Relaxed structures from a DFT study of Ta on In's site in InAlP2 (P-4m2)

They can include metastable forms and reference structures, such as a clean host or a free molecule. Learned potentials proposed many of the starting structures, and made any amorphous part.

A periodic cell (Al12In11P24Ta, charge +2), relaxed in r2SCAN with forces of up to 0.21 eV/Å left:
48
Lattice="-4.0164 -8.0328 -5.6938 4.0164 -8.0328 5.6938 -8.0328 4.0164 5.6938" pbc="T T T"
Al -6.09 -6.048 -2.828
P -2.023 -12.029 -1.556
P -6.025 -8.043 -1.554
P -2.052 -4.052 -1.573
P -6.053 -4.029 -1.57
P -2.017 -8.045 -1.539
In -4.026 -12.023 0.005
In -4.027 -8.036 0.021
In -4.048 -4.038 0.002
Ta -0.008 -0.005 0.011
In -8.009 -4.023 0.051
P -0.022 -14.134 1.474
P -8.027 -1.993 1.543
P -4.026 -2.025 1.539
P 0.002 -1.946 1.464
P -4.024 -10.045 1.58
P 0.005 -10.046 1.57
P -8.016 -6.042 1.551
P -4.001 -6.027 1.556
P 0.02 -6.022 1.558
Al -6.04 -9.985 2.837
Al -9.994 -6.004 2.849
Al -6.002 -6.013 2.843
Al -1.993 -6.01 2.838
Al -10.007 -2.048 2.847
Al -6.025 -2.023 2.843
Al -2.051 -1.996 2.848
Al -2.01 -10.043 2.854
P -5.991 -8.014 4.143
P -1.966 -8.024 4.12
P -6.02 -4.017 4.135
P -1.987 -4.001 4.119
P -6.017 -0.014 4.13
P -6.136 -12.041 4.214
P 2.107 -8.037 4.204
In -8.014 -7.982 5.636
In -8.044 -0.057 5.622
In -3.974 -8.026 5.683
In -8.016 -4.021 5.688
In -4.005 -4.002 5.664
In -4.016 -0.003 5.689
In -0.033 -8.027 5.75
P -4.016 -6.011 7.223
P -4.004 -2.007 7.235
P -0.034 -5.993 7.256
Al -6.002 -6.083 8.515
Al -2.049 -6.065 8.532
Al -5.992 -1.955 8.516

A periodic cell (Al12In11P24Ta, atomic moments summing to 1.2 μB), relaxed in r2SCAN with forces of up to 0.17 eV/Å left:
48
Lattice="-4.0164 -8.0328 -5.6938 4.0164 -8.0328 5.6938 -8.0328 4.0164 5.6938" pbc="T T T"
Al -6.037 -6.033 -2.848
P -2.01 -12.045 -1.562
P -6.029 -8.038 -1.553
P -6.035 -4.022 -1.561
P -2.022 -4.025 -1.56
P -2.005 -8.038 -1.549
In -4.012 -12.048 -0.002
In -4.018 -8.035 0.001
In -8.045 -4.017 0
In -4.027 -4.016 -0.002
Ta -0.003 -0.001 0.005
P -0.01 -14.115 1.513
P -4.011 -6.024 1.548
P -0.002 -1.953 1.51
P -4.017 -10.045 1.556
P 0.002 -10.044 1.555
P -8.027 -6.025 1.55
P 0.01 -6.02 1.552
P -8.035 -2.006 1.55
P -4.023 -2.01 1.55
Al -6.029 -10.032 2.846
Al -2.006 -10.044 2.845
Al -10.034 -6.021 2.841
Al -6.019 -6.023 2.844
Al -2 -6.022 2.841
Al -10.041 -2.018 2.845
Al -6.029 -2.012 2.843
Al -2.016 -2.005 2.842
P -6.014 -8.028 4.135
P -1.995 -8.032 4.129
P -6.022 -4.018 4.137
P -2 -4.013 4.132
P -6.024 -0.003 4.128
P -6.095 -12.045 4.173
P 2.075 -8.034 4.168
In -8.026 -8.038 5.686
In -4.003 -8.038 5.686
In 0.012 -8.033 5.695
In -8.026 -4.017 5.696
In -4.012 -4.013 5.686
In -8.033 0.005 5.682
In -4.021 0.005 5.688
P -4.015 -6.028 7.231
P -0.01 -6.019 7.247
P -4.009 -2.001 7.234
Al -6.016 -6.036 8.533
Al -2.02 -6.028 8.538
Al -6.011 -2.001 8.533

A periodic cell (Al12In11P24Ta, charge -2, atomic moments summing to 1.2 μB), relaxed in r2SCAN with forces of up to 0.12 eV/Å left:
48
Lattice="-4.0164 -8.0328 -5.6938 4.0164 -8.0328 5.6938 -8.0328 4.0164 5.6938" pbc="T T T"
Al -2.02 -10.034 -2.815
Al -5.99 -6.042 -2.84
Al -2.016 -6.024 -2.813
P -1.987 -12.07 -1.567
P -6.022 -4.013 -1.556
P -6.034 -8.033 -1.527
P -1.995 -8.032 -1.521
P -1.989 -3.996 -1.55
In -3.989 -12.063 -0.009
In -4.013 -8.035 0.011
In 0.01 -8.038 0.025
In -8.089 -4.009 -0.035
In -4.003 -4.004 -0.004
In -0.004 -12.119 0.06
In -0.003 -3.946 0.07
P -8.059 -6.011 1.548
P 0.005 -6.03 1.548
P -8.058 -2.007 1.546
P 0.019 -14.198 1.55
P -4.007 -10.052 1.553
P 0.007 -10.042 1.552
P -4.018 -6.018 1.559
P -4.006 -1.998 1.566
P 0.015 -1.864 1.553
Al -6.047 -10.046 2.826
Al -1.994 -10.039 2.841
Al -6.049 -6.03 2.837
Al -1.995 -6.04 2.841
Al -6.044 -1.997 2.831
Al -1.979 -1.989 2.853
P -6.116 -12.052 4.111
P -6.06 -8.041 4.114
P -2.003 -8.04 4.139
P 2.096 -8.034 4.129
P -6.039 -4.014 4.116
P -1.989 -4.026 4.124
P -6.061 0.009 4.118
In -4.04 -8.046 5.662
In 0.052 -8.034 5.669
In -4.017 -4.019 5.66
In -4.053 0.017 5.679
P -4.02 -6.033 7.202
P -4.024 -2.004 7.206
P 0.025 -6.033 7.25
Al -6.001 -6.022 8.535
Al -2.021 -6.025 8.511
Al -6.01 -2.019 8.534
Ta -4.017 -4.016 11.364

A periodic cell (Al12In11P24Ta, charge -2, atomic moments summing to 1.8 μB), relaxed in r2SCAN with forces of up to 0.14 eV/Å left:
48
Lattice="-4.0164 -8.0328 -5.6938 4.0164 -8.0328 5.6938 -8.0328 4.0164 5.6938" pbc="T T T"
Al -5.999 -6.029 -2.854
Al -2.021 -10.035 -2.844
Al -2.019 -6.017 -2.841
P -1.989 -12.07 -1.563
P -6.027 -8.034 -1.544
P -1.993 -8.027 -1.543
P -6.036 -4.021 -1.543
P -1.998 -3.996 -1.547
In -3.995 -12.064 -0.005
In 0.005 -12.131 0.033
In -4.007 -8.036 -0.001
In 0.003 -8.034 0.02
In -8.106 -4 -0.023
In -4.02 -4.005 -0.003
In -0.005 -3.935 0.038
P -0.006 -10.062 1.54
P -4.003 -10.05 1.549
P -8.047 -6.008 1.548
P -0.003 -6.007 1.545
P 0.014 -14.168 1.56
P -4.015 -6.024 1.557
P -8.049 -2.004 1.555
P -4.014 -2.002 1.565
P 0.005 -1.891 1.555
Al -6.036 -10.06 2.828
Al -6.038 -6.027 2.838
Al -6.036 -1.998 2.836
Al -1.989 -1.999 2.835
Al -2 -10.054 2.855
Al -2.002 -6.038 2.856
P -6.108 -12.044 4.129
P -6.039 -8.045 4.119
P -1.986 -8.044 4.149
P 2.066 -8.041 4.109
P -6.029 -4.016 4.131
P -2 -4.026 4.139
P -6.043 0.015 4.126
In -4.016 -8.048 5.668
In 0.096 -8.036 5.69
Ta 3.992 -8.031 5.682
In -4.01 -4.023 5.683
In -4.029 0.021 5.681
P -4.025 -6.04 7.217
P -4.021 -1.999 7.213
P 0.014 -6.031 7.25
Al -6.025 -6.023 8.529
Al -2.016 -6.008 8.518
Al -6.019 -2.024 8.528

A periodic cell (Al12In11P24Ta, charge -4, atomic moments summing to 1.1 μB), relaxed in r2SCAN with forces of up to 0.14 eV/Å left:
48
Lattice="-4.0164 -8.0328 -5.6938 4.0164 -8.0328 5.6938 -8.0328 4.0164 5.6938" pbc="T T T"
P -3.992 -6.185 -4.082
Al -1.978 -5.961 -2.806
Al -5.99 -5.93 -2.797
P -6.001 -8.006 -1.551
P -1.944 -12.105 -1.525
P -1.933 -8.017 -1.533
P -1.999 -3.963 -1.488
P -6.218 -3.986 -1.442
In -3.967 -12.082 -0.003
In -8.031 -7.962 -0.042
In -3.965 -8.016 -0.022
Ta -11.832 -4.001 -0.013
In -4.116 -3.978 -0.042
In 0.064 -12.17 0.096
In 0.013 -3.882 0.116
In -9.017 -4.013 0.524
P -3.955 -10.034 1.503
P 0.031 -10.062 1.57
P -7.985 -6.075 1.624
P -3.975 -6.012 1.552
P 0.054 -6.018 1.559
P -7.987 -1.953 1.617
P -3.977 -1.985 1.582
P 0.06 -1.806 1.605
Al -6.015 -10.032 2.731
Al -1.957 -6.052 2.837
Al -1.949 -1.988 2.845
Al -1.981 -10.112 2.882
Al -9.998 -6.06 2.905
Al -5.98 -6.048 2.861
Al -5.989 -1.965 2.873
P -6.089 -12.051 3.839
P -6.017 -8.086 4.106
P -1.953 -8.058 4.123
P -5.997 -4.016 4.13
P -1.966 -4.041 4.131
P -6.044 0.06 4.138
P 2.212 -8.046 4.158
In -3.992 -8.114 5.626
In 0.151 -8.051 5.639
In -7.993 -4.028 5.743
In -3.982 -4.034 5.678
P -4.014 -1.974 7.149
P -4.024 -6.085 7.157
P 0.057 -6.065 7.218
Al -2.009 -6.047 8.427
Al -5.977 -6.022 8.551
Al -5.962 -2.042 8.551

A periodic cell (Al12In11P24Ta, charge -3, atomic moments summing to 0.6 μB), relaxed in r2SCAN with forces of up to 0.15 eV/Å left:
48
Lattice="-4.0164 -8.0328 -5.6938 4.0164 -8.0328 5.6938 -8.0328 4.0164 5.6938" pbc="T T T"
Ta -4.015 -8.034 -5.682
Al -2.014 -10.029 -2.822
Al -5.984 -6.042 -2.846
Al -2.014 -6.023 -2.815
P -1.992 -12.074 -1.577
P -5.985 -4.014 -1.559
P -1.967 -3.987 -1.553
P -6.029 -8.034 -1.528
P -1.994 -8.031 -1.515
In -8.088 -3.998 -0.083
In -4.013 -8.043 0.018
In 0.014 -8.037 0.03
In -3.981 -3.997 -0.01
In -0.018 -12.119 0.067
In 0.014 -3.942 0.075
P -8.055 -5.995 1.541
P 0.023 -14.2 1.557
P -4.008 -10.064 1.558
P 0.008 -10.032 1.562
P -4.021 -6.015 1.555
P 0.004 -6.035 1.561
P -8.058 -2.019 1.551
P -4.007 -1.991 1.563
P 0.022 -1.864 1.565
Al -6.052 -10.064 2.829
Al -1.995 -10.041 2.843
Al -6.052 -6.031 2.83
Al -2.006 -6.048 2.843
Al -6.041 -1.996 2.82
Al -1.983 -1.985 2.842
P -6.162 -12.053 4.125
P -6.074 -8.046 4.109
P -2.047 -8.044 4.142
P -6.039 -4.015 4.112
P -1.996 -4.027 4.117
P -6.049 0.012 4.111
P 2.134 -8.032 4.158
In 0.044 -8.031 5.635
In -4.065 -8.055 5.671
In -4.019 -4.022 5.659
In 0.023 -4.04 5.679
In -4.048 0.025 5.681
P -4.022 -6.033 7.204
P -4.028 -2.004 7.204
P 0.024 -6.039 7.253
Al -5.996 -5.996 8.542
Al -2.017 -6.011 8.509
Al -6.01 -2.041 8.54

A periodic cell (Al12In11P24Ta, charge -3, atomic moments summing to 1.6 μB), relaxed in r2SCAN with forces of up to 0.13 eV/Å left:
48
Lattice="-4.0164 -8.0328 -5.6938 4.0164 -8.0328 5.6938 -8.0328 4.0164 5.6938" pbc="T T T"
P -3.993 -6.197 -4.121
Al -2.023 -10.036 -2.824
Al -5.987 -6.035 -2.847
Al -2.016 -6.014 -2.822
P -1.978 -12.079 -1.563
P -6.033 -8.031 -1.529
P -1.984 -8.027 -1.532
P -6.029 -4.017 -1.543
P -1.987 -3.987 -1.541
In -3.985 -12.066 -0.006
In -4.002 -8.036 0.003
In 0.007 -8.036 0.034
In -8.12 -4 -0.031
In -4.012 -4.001 0.002
In 0.004 -12.167 0.068
In -0.005 -3.9 0.078
P -0.004 -10.064 1.537
P -8.058 -6.005 1.547
P -0.003 -6.007 1.54
P -4 -10.05 1.551
P -4.015 -6.025 1.564
P -8.058 -2.003 1.55
P -4.007 -1.995 1.576
P 0.012 -1.826 1.568
Al -6.047 -10.053 2.82
Al -6.05 -6.031 2.837
Al -6.046 -1.992 2.835
Al -1.976 -1.989 2.844
Al -1.992 -10.05 2.854
Al -1.994 -6.046 2.856
P -6.112 -12.046 4.099
P -6.061 -8.047 4.11
P 2.07 -8.041 4.085
P -6.04 -4.015 4.12
P -1.99 -4.03 4.135
P -6.062 0.018 4.119
P -1.981 -8.047 4.153
In -4.03 -8.051 5.653
In 0.114 -8.036 5.687
In -4.014 -4.025 5.666
In -4.049 0.024 5.677
P -4.027 -6.043 7.202
P -4.029 -2.002 7.2
P 0.024 -6.034 7.253
Al -6.018 -6.029 8.526
Al -2.022 -6.015 8.508
Al -6.019 -2.02 8.527
Ta -4.041 -4.013 11.34

A periodic cell (Al12In11P24Ta, charge -1, atomic moments summing to 1.5 μB), relaxed in r2SCAN with forces of up to 0.14 eV/Å left:
48
Lattice="-4.0164 -8.0328 -5.6938 4.0164 -8.0328 5.6938 -8.0328 4.0164 5.6938" pbc="T T T"
Ta -4.023 -8.032 -5.684
Al -2.01 -10.033 -2.828
Al -6.012 -6.034 -2.84
Al -2.009 -6.028 -2.827
P -1.996 -12.065 -1.564
P -2.001 -4.003 -1.555
P -6.03 -8.034 -1.537
P -1.999 -8.032 -1.527
P -6.03 -4.017 -1.55
In -3.998 -12.06 -0.005
In 0.001 -12.095 0.017
In -4.016 -8.036 0.011
In 0.011 -8.034 0.018
In -8.083 -4.011 -0.027
In -4.013 -4.006 -0.003
In 0.001 -3.969 0.018
P -8.047 -6.013 1.55
P 0.004 -6.013 1.549
P -8.048 -2.009 1.549
P 0.009 -14.138 1.552
P -4.011 -10.053 1.554
P 0.001 -10.053 1.55
P -4.017 -6.018 1.555
P -4.012 -2 1.558
P 0.01 -1.924 1.552
Al -6.04 -10.053 2.83
Al -2.001 -10.047 2.844
Al -6.037 -6.026 2.838
Al -2.002 -6.027 2.842
Al -6.035 -2.003 2.833
Al -1.998 -1.997 2.851
P -6.12 -12.052 4.137
P -6.038 -8.042 4.12
P -1.998 -8.037 4.133
P 2.093 -8.039 4.139
P -6.031 -4.015 4.126
P -1.996 -4.02 4.133
P -6.04 0.009 4.121
In -4.021 -8.047 5.671
In 0.043 -8.034 5.671
In -4.016 -4.017 5.673
In -4.036 0.016 5.684
P -4.017 -6.034 7.21
P 0.013 -6.031 7.247
P -4.019 -2.002 7.215
Al -6.008 -6.022 8.526
Al -2.017 -6.017 8.515
Al -6.011 -2.021 8.529

A periodic cell (Al12In11P24Ta, charge +1, atomic moments summing to 0.6 μB), relaxed in r2SCAN with forces of up to 0.19 eV/Å left:
48
Lattice="-4.0164 -8.0328 -5.6938 4.0164 -8.0328 5.6938 -8.0328 4.0164 5.6938" pbc="T T T"
Al -6.063 -6.036 -2.837
P -2.013 -12.04 -1.557
P -6.03 -8.037 -1.552
P -6.062 -4.024 -1.557
P -2.042 -4.035 -1.558
P -2.01 -8.041 -1.544
In -4.017 -12.033 0.002
In -4.023 -8.031 0.008
In -8.051 -4.02 0.031
In -4.049 -4.027 0.005
Ta -0.006 -0.003 0.008
P -0.008 -14.131 1.515
P -8.035 -1.997 1.546
P -4.027 -2.017 1.547
P -0.011 -1.941 1.511
P 0.004 -10.062 1.554
P -4.015 -10.04 1.562
P -8.026 -6.034 1.552
P -4.006 -6.025 1.557
P 0.016 -6.013 1.551
Al -6.03 -10.008 2.833
Al -2.006 -10.049 2.846
Al -10.018 -6.016 2.847
Al -6.012 -6.017 2.845
Al -1.993 -6.013 2.841
Al -6.031 -2.014 2.843
Al -10.024 -2.027 2.854
Al -2.038 -2.005 2.854
P -5.995 -8.023 4.137
P -1.958 -8.031 4.12
P -6.022 -4.015 4.136
P -1.996 -4.009 4.134
P -6.025 -0.004 4.13
P -6.128 -12.037 4.166
P 2.103 -8.047 4.162
In -8.014 -8.028 5.653
In -3.973 -8.033 5.677
In 0.012 -8.029 5.726
In -8.022 -4.022 5.693
In -4.011 -4.009 5.68
In -8.042 -0.011 5.651
In -4.022 0.003 5.688
P -4.013 -6.027 7.222
P -0.017 -6.005 7.248
P -4.008 -2.001 7.232
Al -6.009 -6.067 8.516
Al -2.032 -6.044 8.53
Al -6.001 -1.981 8.525

A periodic cell (Al12In11P24Ta, charge -2, atomic moments summing to 1.1 μB), relaxed in r2SCAN with forces of up to 0.18 eV/Å left:
48
Lattice="-4.0164 -8.0328 -5.6938 4.0164 -8.0328 5.6938 -8.0328 4.0164 5.6938" pbc="T T T"
Al -2.098 -10.058 -2.882
Al -2.107 -6.06 -2.884
Al -6.049 -5.995 -2.814
P -2.04 -12.09 -1.594
P -2.06 -8.063 -1.561
P -2.092 -4.044 -1.589
P -6.041 -8.025 -1.529
P -6.051 -4.007 -1.479
In -0.056 -8.072 0.004
In -4.042 -8.042 0.044
In -8.129 -4.02 0.004
In -0.092 -3.932 -0.003
In -3.998 -12.064 0.059
In -4.039 -3.999 0.069
P -0.098 -14.218 1.501
P -0.075 -10.146 1.453
P -0.058 -6.001 1.472
P -0.094 -1.875 1.491
P -3.999 -10.042 1.619
P -8.063 -6.032 1.579
P -4 -6.04 1.616
P -8.08 -2.015 1.572
P -4.08 -2.054 1.671
Al -6.045 -10.074 2.892
Al -1.958 -10.028 2.915
Al -1.959 -6.088 2.917
Al -6.039 -6.045 2.876
Al -6.095 -2.02 2.895
Al -2.029 -2.026 2.88
P 2.087 -8.105 3.649
P -5.965 -8.057 4.156
P -1.693 -8.06 4.247
P -6.062 -4.038 4.176
P -1.985 -4.046 4.182
P -6.094 0.017 4.162
P -6.247 -12.009 4.304
Ta 3.544 -8.047 5.536
In -3.825 -8.091 5.633
In -8.037 -8.181 5.653
In -4.021 -4.036 5.7
In -4.045 0.033 5.671
In 0.617 -7.99 6.04
P -4.01 -6.096 7.177
P -3.995 -1.977 7.194
P -0.09 -5.93 7.404
Al -6.07 -6.179 8.351
Al -6.053 -1.963 8.391
Al -2.109 -5.955 8.633

A periodic cell (Al12In11P24Ta, charge -2, atomic moments summing to 1.2 μB), relaxed in r2SCAN:
48
Lattice="-4.0164 -8.0328 -5.6938 4.0164 -8.0328 5.6938 -8.0328 4.0164 5.6938" pbc="T T T"
Al -5.995 -5.918 -2.797
P -5.989 -8.002 -1.573
P -1.952 -12.086 -1.525
P -1.954 -8.02 -1.534
P -2 -3.98 -1.5
P -6.241 -4.014 -1.424
In -4.122 -3.996 -0.072
In -3.969 -12.067 0.006
In -8.009 -7.978 -0.039
In -3.977 -8.017 -0.006
In 0.01 -3.939 0.046
Ta -11.897 -4.006 0.054
In -9.034 -4.014 0.531
P -3.952 -10.036 1.532
P -3.971 -5.996 1.543
P -3.983 -2.012 1.548
P 0.044 -14.136 1.591
P 0.038 -10.063 1.565
P -7.984 -6.07 1.606
P 0.059 -6.003 1.561
P -7.994 -1.958 1.598
P 0.07 -1.907 1.585
Al -5.998 -10.039 2.76
Al -5.971 -6.035 2.85
Al -1.96 -6.033 2.835
Al -5.984 -1.981 2.85
Al -1.973 -1.999 2.837
Al -1.967 -10.148 2.897
Al -9.985 -6.044 2.891
Al -10.003 -1.967 2.883
P -6.118 -12.051 3.916
P -5.992 -8.066 4.119
P -1.929 -8.063 4.106
P -5.997 -4.01 4.132
P -1.964 -4.018 4.131
P -6.023 0.036 4.136
P 2.201 -8.044 4.158
In -3.96 -8.089 5.642
In -7.979 -8.1 5.739
In 0.115 -8.05 5.656
In -7.994 -4.023 5.727
In -3.983 -4.022 5.683
P -4.013 -6.066 7.178
P 0.049 -6.053 7.226
P -4.003 -1.978 7.176
Al -1.997 -6.038 8.455
Al -5.972 -6.029 8.551
Al -5.955 -2.026 8.552

A periodic cell (Al24In23P48Ta, charge +2), relaxed in r2SCAN:
96
Lattice="0 8.0328 11.3876 8.0328 -12.0491 0 8.0328 12.0491 0" pbc="T T T"
In 4.031 -4.03 0
In 4.049 0.004 0.049
In 8.03 0.008 0.012
In 4.03 4.031 0.002
In 8.03 4.036 0.001
In 12.035 4.033 0.002
Ta 8.025 12.048 0.011
In 12.011 0.003 0.051
P 8.029 -10.147 1.486
P 8.031 -6.056 1.545
P 4.024 -2.02 1.547
P 8.028 -2.019 1.538
P 12.031 -2.022 1.548
P 8.026 10.141 1.479
P 4.026 2.024 1.553
P 8.031 2.029 1.554
P 12.035 2.026 1.553
P 4.013 6.026 1.555
P 12.044 6.026 1.557
P 8.028 6.062 1.555
Al 6.02 -6.034 2.838
Al 10.038 -6.035 2.84
Al 6.035 -2.009 2.848
Al 10.019 -2.012 2.849
Al 6.015 6.041 2.848
Al 10.039 6.04 2.848
Al 2.054 1.983 2.868
Al 6.032 2.02 2.863
Al 10.027 2.018 2.864
Al 14.004 1.982 2.868
Al 5.97 10.062 2.86
Al 10.084 10.068 2.859
P 6.023 -4.024 4.128
P 10.04 -4.026 4.132
P 6.021 -0.001 4.138
P 10.039 -0.005 4.139
P 1.996 4.002 4.127
P 6.022 4.038 4.146
P 10.038 4.036 4.145
P 14.064 4.003 4.126
P 6.034 8.054 4.134
P 10.025 8.058 4.129
P 2.01 -0.003 4.169
P 14.049 -0.009 4.165
In 8.03 -4.012 5.67
In 4.04 0.002 5.714
In 8.03 0.018 5.682
In 12.019 0.002 5.714
In 4.008 4.012 5.69
In 8.03 4.022 5.698
In 12.051 4.011 5.689
In 4.01 8.041 5.683
In 8.031 8.04 5.701
In 12.051 8.045 5.676
In 8.028 12.049 5.718
In 8.029 16.049 5.685
P 8.029 -6.02 7.222
P 8.032 -2.009 7.227
P 4.009 2.014 7.248
P 8.028 2.009 7.24
P 12.048 2.014 7.248
P 8.028 6.031 7.243
P 12.061 6.043 7.243
P 8.03 14.064 7.247
P 3.994 6.036 7.251
P 4.003 10.026 7.264
P 8.03 10.037 7.253
P 12.058 10.024 7.263
Al 6.046 -1.959 8.522
Al 10.015 -1.962 8.525
Al 6.022 2.02 8.531
Al 10.034 2.022 8.528
Al 1.98 5.981 8.522
Al 6.016 6.019 8.537
Al 10.038 6.021 8.534
Al 14.074 5.985 8.518
Al 6.02 10.049 8.548
Al 10.039 10.049 8.548
Al 6.02 14.05 8.535
Al 10.036 14.048 8.537
P 6.007 0.009 9.836
P 10.059 0.011 9.833
P 2.024 4.01 9.835
P 6.021 4.016 9.831
P 10.04 4.019 9.829
P 14.035 4.014 9.831
P 6.004 8.032 9.83
P 10.058 8.033 9.831
P 6.024 12.053 9.838
P 10.039 12.052 9.84
P 1.886 8.034 9.914
P 14.172 8.038 9.908
In 8.034 0.025 11.332
In 8.029 16.038 11.328
In 8.031 4.004 11.378
In 12.029 4.003 11.386

A periodic cell (Al24In23P48Ta, atomic moments summing to 1.2 μB), relaxed in r2SCAN:
96
Lattice="0 8.0328 11.3876 8.0328 -12.0491 0 8.0328 12.0491 0" pbc="T T T"
In 8.037 -8.065 0.006
In 8.033 -4.024 0.003
In 8.033 0.002 -0.001
In 8.034 4.025 0.001
In 12.054 4.014 -0.001
In 8.034 8.062 0.004
P 8.037 -10.132 1.514
P 8.032 -6.043 1.547
P 4.012 -2.006 1.549
P 8.031 -2.01 1.55
P 12.051 -2.007 1.55
P 4.014 2.006 1.547
P 4.014 6.023 1.545
P 8.03 6.04 1.548
P 12.048 6.024 1.546
P 8.031 10.127 1.512
P 8.029 2.013 1.551
P 12.049 2.007 1.551
Al 6.022 -6.028 2.844
Al 10.039 -6.027 2.844
Al 6.02 -2.008 2.843
Al 10.041 -2.008 2.843
Al 2.009 2 2.847
Al 6.019 2.011 2.848
Al 10.04 2.01 2.845
Al 14.06 2.002 2.84
Al 6.02 6.028 2.844
Al 10.04 6.026 2.845
Al 6.025 10.045 2.844
Al 10.037 10.048 2.845
P 6.029 -4.018 4.138
P 10.04 -4.017 4.139
P 6.022 0 4.141
P 10.043 0 4.139
P 14.055 -0.001 4.142
P 2.003 4.013 4.137
P 6.024 4.022 4.144
P 10.041 4.018 4.144
P 14.062 4.011 4.136
P 6.026 8.035 4.139
P 10.038 8.037 4.136
P 2.01 -0.002 4.151
In 8.034 -4.015 5.694
In 4.018 -0.005 5.7
In 8.033 0.002 5.689
In 12.049 -0.002 5.696
In 4.01 4.021 5.694
In 8.033 4.02 5.697
In 12.054 4.021 5.692
In 4.015 8.033 5.693
In 8.033 8.036 5.692
In 12.05 8.035 5.687
In 8.03 12.048 5.695
In 8.031 16.063 5.691
P 8.032 -6.028 7.237
P 8.032 -2.004 7.239
P 4.016 2.01 7.243
P 8.033 2.007 7.244
P 12.047 2.01 7.241
P 8.031 6.03 7.246
P 12.052 6.033 7.246
P 8.034 10.039 7.247
P 8.03 14.057 7.244
P 4.006 6.029 7.252
P 4.008 10.037 7.25
P 12.059 10.031 7.25
Al 6.035 -2.007 8.548
Al 10.03 -2.011 8.547
Al 6.023 2.008 8.54
Al 10.04 2.008 8.54
Al 1.995 6.025 8.547
Al 6.019 6.024 8.542
Al 10.041 6.025 8.542
Al 14.063 6.022 8.541
Al 6.021 10.043 8.54
Al 10.045 10.044 8.541
Al 6.021 14.058 8.54
Al 10.04 14.059 8.539
P 6.03 0.002 9.836
P 10.039 -0.001 9.833
P 2.006 4.015 9.835
P 6.025 4.015 9.836
P 10.042 4.015 9.836
P 14.06 4.017 9.835
P 6.015 8.035 9.833
P 10.053 8.035 9.834
P 6.026 12.05 9.836
P 10.044 12.052 9.836
P 1.919 8.032 9.88
P 14.138 8.03 9.87
In 4.014 4.019 11.386
In 12.051 4.019 11.386
In 3.993 8.033 11.381
In 12.071 8.034 11.384
Ta 16.052 8.032 11.386
In 4.014 12.047 11.385

A periodic cell (Al24In23P48Ta, charge -1, atomic moments summing to 1.6 μB), relaxed in r2SCAN:
96
Lattice="0 8.0328 11.3876 8.0328 -12.0491 0 8.0328 12.0491 0" pbc="T T T"
In 8.037 -8.093 0.02
In 4.004 -4.002 0.001
In 8.034 -4.022 0.007
In 12.063 -4.003 0.001
In 4.005 4.005 0
In 8.032 4.027 0.004
In 8.035 8.095 0.018
Ta 8.016 12.045 0.032
P 8.036 -10.131 1.546
P 8.034 -6.041 1.545
P 8.033 -2.003 1.549
P 8.035 2.008 1.546
P 12.06 1.998 1.55
P 4.016 6.024 1.542
P 8.032 6.042 1.544
P 12.047 6.024 1.542
P 4.006 -1.996 1.553
P 12.062 -1.996 1.555
P 4.01 1.997 1.551
P 8.032 10.13 1.55
Al 6.023 -6.021 2.843
Al 10.042 -6.023 2.847
Al 6.016 -2.002 2.839
Al 10.048 -2.002 2.84
Al 1.997 1.992 2.848
Al 6.019 2.007 2.838
Al 10.048 2.007 2.838
Al 14.072 2 2.849
Al 6.023 6.023 2.845
Al 10.039 6.027 2.846
Al 6.039 10.052 2.859
Al 10.027 10.057 2.851
P 6.024 -4.011 4.135
P 10.045 -4.011 4.134
P 6.015 0.004 4.143
P 10.049 0.005 4.142
P 2.02 4.013 4.135
P 6.032 4.013 4.139
P 10.04 4.015 4.136
P 14.048 4.019 4.136
P 6.015 8.028 4.143
P 10.055 8.036 4.14
P 2.013 0 4.16
P 14.059 0.005 4.159
In 8.034 -8.032 5.677
In 8.034 -4.016 5.684
In 4.009 0.002 5.71
In 8.031 0.001 5.682
In 12.057 0.001 5.701
In 4.024 4.027 5.696
In 8.037 4.021 5.698
In 12.044 4.019 5.696
In 4.011 8.029 5.702
In 8.035 8.035 5.682
In 12.057 8.027 5.705
In 8.037 12.045 5.706
P 8.035 -6.031 7.221
P 8.037 -2.003 7.221
P 8.032 2.007 7.242
P 12.048 2.01 7.25
P 8.031 6.034 7.248
P 4.007 10.044 7.248
P 8.031 14.064 7.242
P 4.02 2.018 7.25
P 4.009 6.022 7.258
P 12.053 6.017 7.253
P 8.029 10.029 7.251
P 12.057 10.039 7.252
Al 6.045 -2.028 8.536
Al 10.024 -2.035 8.543
Al 10.037 2.006 8.547
Al 6.02 6.027 8.545
Al 10.042 6.026 8.544
Al 14.075 6.046 8.536
Al 1.988 6.051 8.546
Al 6.016 10.039 8.541
Al 10.043 10.04 8.54
Al 6.026 14.061 8.549
Al 10.038 14.062 8.545
Al 6.027 2.006 8.55
P 6.037 -0.011 9.829
P 10.035 -0.01 9.826
P 2.002 4.025 9.827
P 6.024 4.018 9.842
P 10.044 4.017 9.842
P 14.067 4.028 9.827
P 6.008 8.036 9.838
P 10.061 8.034 9.838
P 14.163 8.035 9.842
P 6.021 12.047 9.839
P 10.045 12.048 9.838
P 1.89 8.036 9.864
In 3.944 8.034 11.361
In 8.032 8.035 11.377
In 12.117 8.032 11.361
In 12.062 12.039 11.386
